DFT (PBEsol) predicts that polar orthorhombic (Pca21) Hf0.5Zr0.5O2 with Sr on 3.12% of the cation sites and compensating vacancies on 1.56% of the O sites ((001) film at +1% biaxial strain, one quasi-random Zr16Hf15SrO63 cell, uniform polarization reversal through the tetragonal structure) (remark: the same calculation in r2SCAN+rVV10 missed its lab check; real films switch at far lower fields) has an intrinsic coercive field from the maximum slope of the switching path, forward of 11.0 MV/cm and a backward intrinsic coercive field (maximum-slope estimate from the switching path) of 7.9 MV/cm.
r2SCAN meta-GGA gives Pca2₁ Hf0.5Zr0.5O2 with 6.25% Tb on cation sites, compensated by vacancies on 1.56% of O sites (no applied stress, one quasirandom Hf15Zr15Tb2O63 supercell, single-domain homogeneous reversal, Pbcm-mediated, O crossing from one side of the cation planes to the other) (remark: the same calculation in r2SCAN+rVV10 missed its lab check; real films switch at far lower fields) an intrinsic coercive field from the maximum slope of the switching path, forward of 17.8 MV/cm and a backward intrinsic coercive field (maximum-slope estimate from the switching path) of 16.9 MV/cm.
r2SCAN meta-GGA gives wurtzite ZnO with Be on 25% of the cation sites ((0001) film at -2% biaxial strain, one quasi-random Zn36Be12O48 cell, uniform polarization reversal through the layered hexagonal structure) (remark: the same calculation in r2SCAN+rVV10 missed its lab check; real films switch at far lower fields) an intrinsic coercive field from the maximum slope of the switching path, forward of 38.6 MV/cm and a backward intrinsic coercive field (maximum-slope estimate from the switching path) of 40.0 MV/cm.
r2SCAN meta-GGA predicts that Pca2₁ Hf0.25Zr0.75O2 with 6.25% Gd on cation sites, compensated by vacancies on 1.56% of O sites (zero external stress, single Zr23Hf7Gd2O63 SQS cell, concerted ferroelectric switching via tetragonal geometry) (remark: the same calculation in r2SCAN+rVV10 missed its lab check; real films switch at far lower fields) has an intrinsic coercive field from the maximum slope of the switching path, forward of 9.0 MV/cm and a backward intrinsic coercive field (maximum-slope estimate from the switching path) of 6.2 MV/cm.
DFT-LDA gives Na/Y co-substituted wurtzite ZnO with cation-site fractions of 8.33% Na and 8.33% Y (stress-free, single Zn40Na4Y4O48 special quasirandom structure, collective polarization reversal through the hexagonal-BN-like intermediate) (remark: the same calculation in r2SCAN+rVV10 missed its lab check; real films switch at far lower fields) an intrinsic coercive field from the maximum slope of the switching path, forward of 12.4 MV/cm and a backward intrinsic coercive field (maximum-slope estimate from the switching path) of 11.7 MV/cm.
DFT (PBEsol) predicts that Pca2₁ ZrO2 with 3.12% Be on cation sites, compensated by vacancies on 1.56% of O sites (film orientation (001), biaxial strain +2%, one Zr31BeO63 SQS, switching path: uniform, via Pbcm, oxygen through the cation planes) (remark: the same calculation in r2SCAN+rVV10 missed its lab check; real films switch at far lower fields) has an intrinsic coercive field from the maximum slope of the switching path, forward of 21.2 MV/cm and a backward intrinsic coercive field (maximum-slope estimate from the switching path) of 12.6 MV/cm.
DFT (PBEsol) gives polar orthorhombic (Pca21) HfO2 with Mg on 6.25% of the cation sites and Ta on 12.5% of the cation sites (zero external stress, single Hf26Ta4Mg2O64 SQS cell, concerted ferroelectric switching via tetragonal geometry) (remark: the same calculation in r2SCAN+rVV10 missed its lab check; the tetragonal structure is distorted; real films switch at far lower fields) an intrinsic coercive field from the maximum slope of the switching path, forward of 14.6 MV/cm and a backward intrinsic coercive field (maximum-slope estimate from the switching path) of 13.5 MV/cm.
DFT-LDA gives cation–anion codoped Pca2₁ Hf0.5Zr0.5O2 (La on 6.25% of cation sites, Cl on 3.12% of anion sites) (zero external stress, single Hf15Zr15La2O62Cl2 SQS cell, concerted ferroelectric switching via tetragonal geometry) (remark: the same calculation in r2SCAN+rVV10 missed its lab check; the tetragonal structure is distorted; real films switch at far lower fields) an intrinsic coercive field from the maximum slope of the switching path, forward of 19.0 MV/cm and a backward intrinsic coercive field (maximum-slope estimate from the switching path) of 15.0 MV/cm.
DFT-LDA gives polar orthorhombic HfO2 (space group 29) with a cation-site Ti fraction of 6.25% (film orientation (001), biaxial strain 0%, one Hf30Ti2O64 SQS, switching path: uniform, via Pbcm, oxygen through the cation planes) (remark: the same calculation in r2SCAN+rVV10 missed its lab check; real films switch at far lower fields) an intrinsic coercive field from the maximum slope of the switching path, forward of 18.3 MV/cm and a backward intrinsic coercive field (maximum-slope estimate from the switching path) of 18.3 MV/cm.
r2SCAN meta-GGA predicts that polar orthorhombic (Pca21) ZrO2 with Ba on 3.12% of the cation sites and Nb on 6.25% of the cation sites (no applied stress, one quasirandom Zr29Nb2BaO64 supercell, single-domain homogeneous reversal, Pbcm-mediated, O crossing from one side of the cation planes to the other) (remark: the same calculation in r2SCAN+rVV10 missed its lab check; real films switch at far lower fields) has an intrinsic coercive field from the maximum slope of the switching path, forward of 13.9 MV/cm and a backward intrinsic coercive field (maximum-slope estimate from the switching path) of 15.0 MV/cm.
r2SCAN meta-GGA gives Li/Si co-substituted wurtzite AlN with cation-site fractions of 8.33% Li and 16.7% Si (stress-free, single Al36Si8Li4N48 special quasirandom structure, collective polarization reversal through the hexagonal-BN-like intermediate) (remark: the same calculation in r2SCAN+rVV10 missed its lab check; real films switch at far lower fields) an intrinsic coercive field from the maximum slope of the switching path, forward of 36.3 MV/cm and a backward intrinsic coercive field (maximum-slope estimate from the switching path) of 35.5 MV/cm.
r2SCAN+rVV10 predicts that Pca2₁ Hf0.5Zr0.5O2 with 12.5% Y on cation sites, compensated by vacancies on 3.12% of O sites (film orientation (001), biaxial strain +2%, one Hf14Zr14Y4O62 SQS, switching path: uniform, via Pbcm, oxygen through the cation planes) (remark: this method missed its lab check; real films switch at far lower fields) has an intrinsic coercive field from the maximum slope of the switching path, forward of 18.0 MV/cm and a backward intrinsic coercive field (maximum-slope estimate from the switching path) of 26.7 MV/cm.
r2SCAN meta-GGA predicts that cation–anion codoped Pca2₁ HfO2 (Y on 3.12% of cation sites, H on 1.56% of anion sites) (no applied stress, one quasirandom Hf31YO63H supercell, single-domain homogeneous reversal, Pbcm-mediated, O crossing from one side of the cation planes to the other) (remark: the same calculation in r2SCAN+rVV10 missed its lab check; real films switch at far lower fields) has an intrinsic coercive field from the maximum slope of the switching path, forward of 18.0 MV/cm and a backward intrinsic coercive field (maximum-slope estimate from the switching path) of 17.9 MV/cm.
DFT (PBEsol) predicts that Be/Ti co-substituted wurtzite GaN with cation-site fractions of 16.7% Be and 16.7% Ti (stress-free, single Ga32Be8Ti8N48 special quasirandom structure, collective polarization reversal through the hexagonal-BN-like intermediate) (remark: the same calculation in r2SCAN+rVV10 missed its lab check; real films switch at far lower fields) has an intrinsic coercive field from the maximum slope of the switching path, forward of 23.6 MV/cm and a backward intrinsic coercive field (maximum-slope estimate from the switching path) of 24.0 MV/cm.
r2SCAN+rVV10 gives wurtzite GaN with Be on 25% of the cation sites and Sn on 25% of the cation sites (stress-free, one quasi-random Ga24Be12Sn12N48 cell, uniform polarization reversal through the layered hexagonal structure) (remark: this method missed its lab check; real films switch at far lower fields) an intrinsic coercive field from the maximum slope of the switching path, forward of 31.0 MV/cm and a backward intrinsic coercive field (maximum-slope estimate from the switching path) of 30.0 MV/cm.
r2SCAN meta-GGA gives Mg/Hf co-substituted wurtzite AlN with cation-site fractions of 16.7% Mg and 16.7% Hf (uniform switching path through layered-hexagonal, (0001) film, ε_biax = +2%, one quasirandom Al32Mg8Hf8N48 cell) (remark: the same calculation in r2SCAN+rVV10 missed its lab check; real films switch at far lower fields) an intrinsic coercive field from the maximum slope of the switching path, forward of 16.2 MV/cm and a backward intrinsic coercive field (maximum-slope estimate from the switching path) of 15.6 MV/cm.
r2SCAN+rVV10 predicts that polar orthorhombic (Pca21) ZrO2 with La on 3.12% of the cation sites and Cl on 1.56% of the anion sites (stress-free, one quasi-random Zr31LaO63Cl cell, uniform polarization reversal with oxygen crossing the cation planes, through Pbcm) (remark: this method missed its lab check; real films switch at far lower fields) has an intrinsic coercive field from the maximum slope of the switching path, forward of 13.9 MV/cm and a backward intrinsic coercive field (maximum-slope estimate from the switching path) of 12.8 MV/cm.
DFT-LDA predicts that wurtzite AlN with Ca on 8.33% of the cation sites and Hf on 8.33% of the cation sites ((0001) film at -1% biaxial strain, one quasi-random Al40Ca4Hf4N48 cell, uniform polarization reversal through the layered hexagonal structure) (remark: the same calculation in r2SCAN+rVV10 missed its lab check; real films switch at far lower fields) has an intrinsic coercive field from the maximum slope of the switching path, forward of 33.7 MV/cm and a backward intrinsic coercive field (maximum-slope estimate from the switching path) of 32.1 MV/cm.
DFT (PBEsol) predicts that wurtzite ZnO with Li on 25% of the cation sites and Ga on 25% of the cation sites (stress-free, one quasi-random Zn24Li12Ga12O48 cell, uniform polarization reversal through the layered hexagonal structure) (remark: the same calculation in r2SCAN+rVV10 missed its lab check; real films switch at far lower fields) has an intrinsic coercive field from the maximum slope of the switching path, forward of 14.6 MV/cm and a backward intrinsic coercive field (maximum-slope estimate from the switching path) of 14.1 MV/cm.
DFT-LDA predicts that Hf0.5Zr0.5O2:Si (polar orthorhombic, Pca2_1) with Si on 6.25% of cation sites and 1.56% of O sites vacant, the vacancies uncompensated (zero external stress, single Hf15Zr15Si2O63 SQS cell, concerted ferroelectric switching via tetragonal geometry) (remark: the same calculation in r2SCAN+rVV10 missed its lab check; the tetragonal structure is distorted; real films switch at far lower fields) has an intrinsic coercive field from the maximum slope of the switching path, forward of 31.3 MV/cm and a backward intrinsic coercive field (maximum-slope estimate from the switching path) of 6.0 MV/cm.
DFT (PBEsol) gives Pca2₁ Hf0.25Zr0.75O2 with 12.5% Sc on cation sites, compensated by vacancies on 3.12% of O sites (no applied stress, one quasirandom Zr21Hf7Sc4O62 supercell, single-domain homogeneous reversal, Pbcm-mediated, O crossing from one side of the cation planes to the other) (remark: the same calculation in r2SCAN+rVV10 missed its lab check; real films switch at far lower fields) an intrinsic coercive field from the maximum slope of the switching path, forward of 17.7 MV/cm and a backward intrinsic coercive field (maximum-slope estimate from the switching path) of 19.0 MV/cm.
r2SCAN meta-GGA predicts that Pca2₁ ZrO2 with 3.12% Zn on cation sites, compensated by vacancies on 1.56% of O sites ((001) thin film, in-plane biaxial strain 0%, one Zr31ZnO63 quasirandom supercell, homogeneous ferroelectric switching along the polar/spacer layer-exchange path) (remark: the same calculation in r2SCAN+rVV10 missed its lab check; real films switch at far lower fields) has an intrinsic coercive field from the maximum slope of the switching path, forward of 8.2 MV/cm and a backward intrinsic coercive field (maximum-slope estimate from the switching path) of 5.7 MV/cm.
DFT-LDA gives polar orthorhombic HfO2 (space group 29) with a cation-site Ce fraction of 12.5% (film orientation (111), biaxial strain +2%, one Hf28Ce4O64 SQS, switching path: uniform, via Pbcm, oxygen through the cation planes) (remark: the same calculation in r2SCAN+rVV10 missed its lab check; real films switch at far lower fields) an intrinsic coercive field from the maximum slope of the switching path, forward of 18.3 MV/cm and a backward intrinsic coercive field (maximum-slope estimate from the switching path) of 18.4 MV/cm.
DFT-LDA predicts that polar orthorhombic (Pca21) ZrO2 with Y on 6.25% of the cation sites and V on 6.25% of the cation sites (stress-free, one quasi-random Zr28Y2V2O64 cell, uniform polarization reversal with the polar and spacer layers swapping roles) (remark: the same calculation in r2SCAN+rVV10 missed its lab check; real films switch at far lower fields) has an intrinsic coercive field from the maximum slope of the switching path, forward of 9.7 MV/cm and a backward intrinsic coercive field (maximum-slope estimate from the switching path) of 7.8 MV/cm.